compound	space group	system	functional	remark	result
Zn$_2$Ag$_3$CuSi$_2$S$_8$	P1	-1% axial strain in the [010] direction	DFT-PBEsol	-	average electron effective mass 0.20 m0
TaCs2OBr5	I4mm, no. 107	-	DFT (LDA)	-	average electron effective mass 0.86 m0
WS$_3$	Pm$\bar{3}$m	+1% axial strain in the [111] direction	DFT (LDA)	doubtful: the k-mesh, or the interpolation on it, may be too coarse	E$_{strain}$ 0.489 meV atom⁻¹; tension-positive uniaxial stress 0.671 GPa
GeTeF$_6$	R$\bar{3}$	pressure: 10 GPa	DFT-PBEsol	-	average volume per atom 13.1 Å3/atom
Ti2MnAu2CoAl2	P-4m2	-	DFT (r2SCAN)	doubtful	total magnetic moment per atom 0.24 μ_B/atom
Ga$_2$Co$_3$IrMn$_2$	P$\bar{4}$m2	-	BLYP	-	total magnetic moment per atom 1.03 μ_B/atom
SnLaO$_2$Br	I4mm	-	RS-DDH	-	calculated minimum direct band gap 3.880 eV
Mg3Pd3P4	P-43m	-	DFT (r2SCAN)	doubtful	average DOS within approximately ±0.2 eV of the Fermi level 0.469 states/eV per atom
ordered Hf$_{0.5}$Zr$_{1.5}$SnAs	P3m1	-	r²SCAN+SOC	-	calculated band gap 0.00 eV
Pt$_3$MoSi$_5$	P3m1	-	OFR2	doubtful: it includes the strain energy of another functional's geometry	ΔH$_f$ -0.31 eV/atom
Pt$_2$HfSe$_4$Te$_2$	Cm	biaxial ε$_∥$ = -1%, (001) plane	r²SCAN+D3(BJ)	-	average volume per atom 24.2 Å3/atom
IBrCl$_2$	P$\bar{1}$	-	DFT (LDA)	-	calculated minimum direct band gap 1.304 eV